{"compound": "BaSrZr2O6", "space_group": "P4/mmm", "method": "PBE", "calculated E_gap [eV]": 3.21}
{"compound": "Ti2RuFeO6", "space_group": "R3", "method": "CHGNet 0.3.0 (machine-learned potential)", "G_Hill [GPa]": 22.42, "Young's modulus (Voigt–Reuss–Hill average) [GPa]": 63.90, "C11 [GPa]": 202.9, "C12 [GPa]": 131.0, "C13 [GPa]": 124.2, "C33 [GPa]": 146.3}
{"compound": "ordered Ta0.5Nb0.5Ru", "space_group": "P4/mmm", "method": "PBE", "remark": "doubtful", "⟨vF⟩ [10⁵ m/s]": 3.902}
{"compound": "ScAlN2", "space_group": "P3m1", "system": "on the lattice of GaAlN2", "method": "SCAN", "calculated E_gap [eV]": 3.44}